We ran PBEsol on Na6Ca3Ge3SeBr17 (space group P1) and found that its maximum spin magnetic moment on a single atom is 0.209 Bohr magnetons. When K2NiCl5 (space group I4mm) is calculated with PBEsol+SOC, the maximum spin magnetic moment on a single atom is 0.651 Bohr magnetons and the maximum absolute m_orb over all atomic sites is 0.019 Bohr magnetons. We ran BEEF-vdW on monoclinic La2NiO6Ru (space group P21/c, #14) and found that its maximum spin magnetic moment on a single atom is 1.511 Bohr magnetons. We ran HISS on MnCoO4 (space group C2/m) and found that its maximum spin magnetic moment on a single atom is 2.829 Bohr magnetons. When a Re substitutional on Cu in triclinic copper tungstate (1 out of 4) is calculated with r²SCAN+rVV10 (remark: not the ground state; doubtful: differences from other cells or methods may come from unequal k-meshes, smearings or other settings), the maximum spin magnetic moment on a single atom is 1.596 Bohr magnetons. When cubic Cs2F6FeRb (1 1 0) (space group Fm-3m, #225) (13.0 Å thick layer) is calculated with PBEsol, the maximum spin magnetic moment on a single atom is 4.038 Bohr magnetons. We ran r²SCAN on a Ta substitutional on Li (site 2 of 2) in hexagonal lithium peroxide (1 out of 16) and found that its maximum spin magnetic moment on a single atom is 0.002 Bohr magnetons. We ran r²SCAN on neutral interstitial Cu in tetragonal FrLiPo (space group P4/nmm, #129) (24 atoms per supercell) (remark: doubtful) and found that its maximum spin magnetic moment on a single atom is 0.468 Bohr magnetons. When neutral interstitial H in monoclinic Br5Fr2Na3 (space group C2/m, #12) (30 atoms per supercell) is calculated with r²SCAN (remark: doubtful), the maximum spin magnetic moment on a single atom is 0.738 Bohr magnetons. We ran HSE06+D3 on a free-standing 2D crystal of monoclinic CuC4N2H4Cl2 (space group C2/m, #12) (3 ML) and found that its maximum spin magnetic moment on a single atom is 0.661 Bohr magnetons. We ran r²SCAN on monoclinic Cs7F15Fe4 (space group P21/c, #14) and found that its maximum spin magnetic moment on a single atom is 3.550 Bohr magnetons. When monoclinic CoFe3Li4O8 (space group C2/m, #12) is calculated with HSE06, the maximum spin magnetic moment on a single atom is 3.991 Bohr magnetons. When rhombohedral O12VY6 (space group R-3, #148) is calculated with LDA (remark: doubtful: a missing or small moment may come from starting with too little spin, or none), the maximum spin magnetic moment on a single atom is 0.000 Bohr magnetons. When trigonal Cl6KLiMn (11-20) (space group P312, #149) (12.5 Å thick layer) is calculated with r²SCAN (remark: doubtful: the cell's symmetry or starting geometry may have kept it from a lower structure), the maximum spin magnetic moment on a single atom is 3.015 Bohr magnetons. We ran PBEsol on gadolinium aluminate perovskite (1 0 0) (8.0 Å thick layer) and found that its maximum spin magnetic moment on a single atom is 6.863 Bohr magnetons. When the (0001) surface of ErH3O3 (space group P63/m) (7.0 Å film) is calculated with optPBE-vdW (remark: not the ground state), the maximum spin magnetic moment on a single atom is 2.879 Bohr magnetons. We ran HSE06 on a Ru substitutional on Hf in cotunnite hafnia (space group Pnma, #62) (1 out of 8) (remark: doubtful: differences from other cells or methods may come from unequal k-meshes, smearings or other settings) and found that its maximum spin magnetic moment on a single atom is 1.320 Bohr magnetons. When monoclinic Pt4S3Se7V (space group Cm, #8) is calculated with HSE12s, the maximum spin magnetic moment on a single atom is 1.950 Bohr magnetons. When orthorhombic BaCo2S3 (space group Cmcm, #63) is calculated with HSE03, the maximum spin magnetic moment on a single atom is 2.427 Bohr magnetons. We ran r²SCAN on a P substitutional on Te (site 2 of 2) in orthorhombic Ba4SeTe3 (space group Pmmm, #47) (1 out of 12) (remark: doubtful: the run may have ended in a false, metastable or unconverged electronic or spin state) and found that its maximum spin magnetic moment on a single atom is 0.625 Bohr magnetons. When a neutral vacancy on the Ba sublattice (next to 1 Ge and 3 Si) in rhombohedral Ba4GeSi (space group R-3m, #166) (24 atoms per supercell) is calculated with HSE06, the maximum spin magnetic moment on a single atom is 0.264 Bohr magnetons. When rhombohedral Ba6Ni5O15 (space group R32, #155) is calculated with PBEsol+U, the maximum spin magnetic moment on a single atom is 1.719 Bohr magnetons. When trigonal Co4MoNb (10-10) (space group P-3m1, #164) (4.0 Å thick layer) is calculated with LDA+SOC (remark: doubtful), the maximum spin magnetic moment on a single atom is 0.734 Bohr magnetons. When monoclinic Ca2CuF8 (1 0 0) (space group C2/m, #12) (8.9 Å thick layer) is calculated with r²SCAN, the maximum spin magnetic moment on a single atom is 0.591 Bohr magnetons. When monoclinic As2CaO8V (1 0 0) (space group C2/m, #12) (8.0 Å thick layer) is calculated with PBEsol, the maximum spin magnetic moment on a single atom is 0.258 Bohr magnetons. We ran HSE12 on monoclinic Cu2S5Sr2U (0 1 0) (space group C2/m, #12) (3.9 Å thick layer) and found that its maximum spin magnetic moment on a single atom is 1.833 Bohr magnetons. We ran PBEsol on a Re substitutional on Ag in 3R-silver indium oxide (1 out of 7) (remark: doubtful: differences from other cells or methods may come from unequal k-meshes, smearings or other settings) and found that its maximum spin magnetic moment on a single atom is 2.106 Bohr magnetons. When the (001) surface of NaPrO2 (space group I41/amd) (5.4 Å film) is calculated with HSE06, the maximum spin magnetic moment on a single atom is 1.898 Bohr magnetons. When Ba2FeGe2O7 (space group P-421m) is calculated with r²SCAN+rVV10, the maximum spin magnetic moment on a single atom is 3.439 Bohr magnetons. We ran LDA on monoclinic BeMnTe2 (space group Cm, #8) (remark: not the ground state) and found that its maximum spin magnetic moment on a single atom is 4.222 Bohr magnetons. We ran r²SCAN on a neutral vacancy on the N sublattice (next to 3 Al and 1 Y) in tetragonal Al6GaN8Y (space group P-42m, #111) (32 atoms per supercell) and found that its maximum spin magnetic moment on a single atom is 0.073 Bohr magnetons. We ran PBEsol on CaFeSbO5 (space group C2/c) and found that its maximum spin magnetic moment on a single atom is 3.634 Bohr magnetons.